TlFeO3 in Pnma (start: HSE06) was studied in G0W0 from HSE06, where its HSE06+G0W0 band gap equals 1.78 eV, its G0W0/HSE06 lowest spin-allowed direct bandgap equals 2.16 eV, its CBM exchange splitting (G0W0, HSE06 starting point) equals 0.00 eV and its VBM exchange splitting ΔEex (G₀W₀/HSE06) equals 0.00 eV. Within G0W0 from HSE06, Li2MnO2 in P-3m1 (start: HSE06) is found to have a HSE06+G0W0 band gap of 5.49 eV, a G0W0/HSE06 lowest spin-allowed direct bandgap of 5.57 eV, a CBM exchange splitting (G0W0, HSE06 starting point) of 0.00 eV and a VBM exchange splitting ΔEex (G₀W₀/HSE06) of 0.00 eV.